Calculated properties

[PBE0-D3(BJ)//ωB97X-D3(BJ)] process e⁻ + Ge(OH)4 → Ge(OH)3 + OH⁻ (dissociative attachment, gas phase) (remark: not checked against measurements): reaction threshold energy from thermochemistry at 0 K = 2.71 eV
[DFT-r2SCAN] a-InGaZnO4 at a low density of 5.53 g/cm³, O atom (neighbours Ga at 1.85 Å (which has 4 O), Ga at 1.88 Å (4 O), In at 2.11 Å (5 O); 2.6 Å from the defect) at an O vacancy holding one H (charge -1; as H on metal; the missing O was bonded to 2 In and 1 Ga; nearest metals Ga at 2.0 Å, In at 2.6 Å, In at 2.9 Å, Ga at 2.9 Å and Zn at 3.3 Å) (remark: such values missed their lab check; a learned potential made the glass; metals trap two of the electrons, and in HSE06 such forms are almost never as stable as charge +1): ¹⁷O NMR quadrupolar coupling parameter C_Q = 5.22 MHz, asymmetry parameter of the nuclear quadrupole interaction = 0.18
[PW6B95-D3(BJ)//ωB97X-D3(BJ)] gas-phase reaction Al(CH3CH(CH3)O)(CH3)2 + Si(OH)(CH3)(OSiH3)2 → Al(OSi(CH3)(OSiH3)2)(CH3CH(CH3)O)(CH3) + CH4, second reactant: a molecular model of a silanol beside a methyl; surface modeled: a low-k organosilicate (remark: not checked against measurements; the new group bends back onto the metal, which a surface may not allow): enthalpy change of the reaction at 298 K = -192.0 kJ mol⁻¹
[TASK on r2SCAN geometries] cubic BAs (space group F-43m), coherent (111) twin boundary, rotational twin, out-of-plane strain of −3%, with the work done against the resulting stress, held constant, included, one boundary per 35 Å (remark: not checked against measurements; a shift away from the gap comes only from the repetition): calculated bandgap narrowing = -0.041 eV, VBM shift relative to the perfect crystal = -0.014 eV, conduction band offset relative to the perfect crystal (positive upward) = 0.027 eV
[r2SCAN-D4//ωB97X-D3(BJ)] the gas-phase dissociative ionization e⁻ + CoCp(C2H4) → CoCp⁺ + C2H4 + 2 e⁻ (remark: not checked against measurements): reaction threshold energy from thermochemistry at 0 K = 8.94 eV
[r2SCAN+rVV10] Ca-doped polar orthorhombic Hf0.5Zr0.5O2 (Pca2₁) with Ca on 3.12% of cation sites and charge-compensating vacancies on 1.56% of O sites, biaxially strained (+2%) (001) film, single Zr16Hf15CaO63 SQS, coherent polarization reversal, O-crossing path through Pbcm (cation planes traversed): V‡ per cation site = 33.51 Å³, calculated band gap (at the transition state) = 3.47 eV
[PBE0-D3(BJ)] gaseous CrO2(NEtMe)2: coordination bond length Cr-O, central atom to ligand = 1.563 Å, coordination bond length Cr-N, central atom to ligand = 1.801 Å, IAO atomic charge at the Cr center = 1.39 e, central-atom Cr charge from Bader charge analysis = 2.06 e
[harmonic transition-state theory on rev-vdW-DF2] the reaction SiCl2CH3* → CH3* + SiCl2* on Si-terminated Mo3Si(110) (remark: this method missed its lab check on barriers): log10(k_f/s⁻¹) at 200 °C = 1.3, log10(k_f/s⁻¹) at 300 °C = 3.3, log10(k_f/s⁻¹) at 400 °C = 4.7, log10(k_rev/s⁻¹) at 300 °C, per site at unit coverages = 4.9
[DFT (LDA)] wurtzite Al0.75Sc0.25N with Si on 4.17% of the cation sites and C on 4.17% of the anion sites, unstressed, disorder represented by a single Al34Sc12Si2C2N46 quasirandom cell (remark: not checked against measurements): lattice parameter a = 3.205 Å, lattice constant c = 4.929 Å
[transition-state theory on ωB97M-V//r2SCAN+rVV10] amorphous SiO2 with 4.1×10¹⁴ OH/cm², HfCl4 adsorbed on a full inhibitor layer of 1,3-diisopropylimidazol-2-ylidene (bound by IiPr + H* → C9H17N2*; 0.7 per nm²), 1.45 nm² surface unit cell, gas-phase pressure of 10 Pa (remark: not checked against measurements; one patch of a glass that a learned potential made; the slab has a lower form; with estimated vibrations): log10 θ_eq of the intact molecule at 250 °C, neglecting reactions = 0.0
[harmonic transition-state theory on optB88-vdW//rev-vdW-DF2] decomposition of adsorbed SiH2N(C(CH3)(NCH(CH3)2))(CH(CH3)2) to adsorbed N,N'-diisopropylacetamidinate and adsorbed SiH2 on the Ni termination of δ-Ni2Si(100) (indexed with b < a < c), iPr-amd: N,N'-diisopropylacetamidinate (remark: the same calculation in rev-vdW-DF2 missed its lab check on barriers): log10(k_f/s⁻¹) at 200 °C = 7.4, log10(k_f/s⁻¹) at 300 °C = 8.3, log10(k_f/s⁻¹) at 400 °C = 9.0, log10(k_rev/s⁻¹) at 300 °C, per site at unit coverages = 8.6
[LC-ωPBE-D3(BJ)/SMD//B3LYP-D4] wet-chemical oxidation by aqueous HO2⁻ of the Si-Si bond of SiH(OH)-Si on a Si(100)-like edge of a 10-atom Si cage cluster passivated with H, 3 additional explicit water molecules, 1 M etchant, stepwise oxidation (remark: this method missed its lab check; the change with temperature is unreliable): log10 of the Eyring rate constant per bond (s⁻¹) at 80 °C and 1 M etchant = 5.7
[DFT (LDA)] ZnO (wurtzite), Sn content 4.17% of cation sites, compensating cation vacancies 4.17% of cation sites, unstressed, disorder represented by a single Zn44Sn2O48 quasirandom cell (remark: not checked against measurements; the gap is narrow, which makes responses unsure): k_t^2 = 14.9 %
[DFT-r2SCAN] In-Ga-Zn oxide (amorphous, 2:3:1 metal atomic ratio), O atom (bonded to 1 In and 2 Ga; 3.71 Å from the defect) at interstitial H (charge +1; as a hydroxyl; nearest metals Ga at 2.4 Å, Ga at 2.5 Å, Ga at 2.8 Å, Ga at 2.8 Å and In at 3.2 Å) (remark: such values missed their lab check; a learned potential made the glass): ¹⁷O NMR quadrupolar coupling parameter C_Q = 5.27 MHz, asymmetry parameter of the nuclear quadrupole interaction = 0.45
[HISS] HfO2 (space group Pca21), Ti on Hf's site, net spin 1 μB at charge -1 and 2 μB at charge -2 (remark: such values missed their lab check): E_rel (q = -1, from the q = -2 geometry) = 1.08 eV, mean number of phonons emitted (Huang–Rhys factor) on relaxing in charge state -1 from the charge -2 geometry = 18, effective phonon frequency ħΩ for charge state -1 in the -1/-2 configuration coordinate diagram = 56 meV, E_rel (q = -2, from the q = -1 geometry) = 1.04 eV, mean number of phonons emitted (Huang–Rhys factor) on relaxing in charge state -2 from the charge -1 geometry = 18, effective phonon frequency ħΩ for charge state -2 in the -1/-2 configuration coordinate diagram = 53 meV
[rev-vdW-DF2] solid Ir(C6H8)(C5H4Me) (C6H8 has SMILES C1=CCCC=C1), molecular crystal, space group P21/c, 4 formula units per primitive cell (remark: this method missed its lab check on differences between like compounds; this functional's sublimation energies depend on the pseudopotentials): electronic energy change on sublimation (no vibrational terms) = 101.9 kJ mol⁻¹, enthalpy change on sublimation at 298 K = 96.3 kJ mol⁻¹, energy required to separate the crystal into isolated molecules frozen at their crystal geometry = 102.7 kJ mol⁻¹, intramolecular energy change on going from the crystal conformation to the relaxed gas-phase conformation = -0.8 kJ mol⁻¹
[transition-state theory with Eckart tunneling on ωB97M-V//ωB97X-D3(BJ)] the gas-phase protolysis TaF5 + CH3OH → Ta(CH3O)F4 + HF (remark: this method missed its lab check on rates; overstated, as the saddle lies below the reactants): log10 of the fraction of collisions leading to reaction at 100 °C (high-pressure limit) = -3.4, log10 of the fraction of collisions leading to reaction at 200 °C (high-pressure limit) = -3.7, log10 of the fraction of collisions leading to reaction at 300 °C (high-pressure limit) = -3.8, log10 of the fraction of collisions leading to reaction at 400 °C (high-pressure limit) = -3.9
[ωB97M-V//ωB97X-D3(BJ)] the gas-phase dissociation SnMe3(OH)⁺ → SnMe3 + OH⁺ (remark: not checked against measurements): D(0 K) = 8.21 eV
[transition-state theory on r2SCAN+rVV10] single ruthenium adatom on copper (111) subjected to 1.5% in-plane biaxial compression (remark: not checked against measurements; only a scale, as the barrier is under 3 kT): single-path hopping rate in the most favourable direction at 25 °C = 1e+12 s⁻¹, single-path hopping rate in the most favourable direction at 100 °C = 1.1e+12 s⁻¹, single-path hopping rate in the most favourable direction at 250 °C = 1.3e+12 s⁻¹, single-path hopping rate in the most favourable direction at 400 °C = 1.4e+12 s⁻¹
[ωB97X-D3(BJ)] gaseous AlCl2, name: aluminium dichloride: charge on the Al atom from Hirshfeld population analysis (HPA) = 0.41 e, q_Hirshfeld per Cl atom = -0.21 e, Hirshfeld atomic spin population of aluminum = 0.80, unpaired spin population on each chlorine from Hirshfeld analysis = 0.10
[harmonic transition-state theory on rev-vdW-DF2] AlCl2F* dissociation to AlCl2* + F* on the CoAl(110) surface exposing both Al and Co (remark: this method missed its lab check on barriers; no saddle was found on the path): log10(k_f/s⁻¹) at 200 °C = 7.2, log10(k_f/s⁻¹) at 300 °C = 8.4, log10(k_f/s⁻¹) at 400 °C = 9.3, log10(k_rev/s⁻¹) at 300 °C, per site at unit coverages = 13.1, log10 of the reactive sticking coefficient at 300 °C = 0.0
[CCSD(T)//PBE0-D3(BJ)] gas-phase reaction BMe3(thf) → BMe3 + THF, thf: tetrahydrofuran: bond dissociation enthalpy (BDE) at 298 K = 37.6 kJ mol⁻¹
[r2SCAN+rVV10//rev-vdW-DF2] SiH3Br* on Si-terminated t-MoSi2(112) (remark: the same calculation in rev-vdW-DF2 missed its lab check): E_ad (negative = bound) = -0.41 eV, E_form (ref. SiH4(g), HBr(g), H2(g)) = -1.19 eV
[PBE0-D3(BJ)//ωB97X-D3(BJ)] process e⁻ + Ta(NH2)3 → Ta(NH2)2 + NH2⁻ (dissociative attachment, gas phase) (remark: not checked against measurements): reaction threshold energy from thermochemistry at 0 K = 3.68 eV